DFT results

According to ωB97M-V//r²SCAN+rVV10 with a CCSD(T) cluster correction, the reaction Si2H6(g) + H* → Si2H5* + H2(g) (exchange with a surface group; the molecule's Si atom gives one of its own H atoms to the leaving group, and takes the surface's) at a surface Si atom on H-covered Si(001)-2×1 (2.36 nm² cell) (remark: not checked against measurements) has a reactant adsorption energy (negative if bound) of -0.47 eV, a reaction energy ΔE, separated reactants → separated products of -0.34 eV, a product-complex energy relative to the separated reactants (products adsorbed, not yet desorbed) of -0.42 eV and a desorption energy of the gaseous product of 0.08 eV.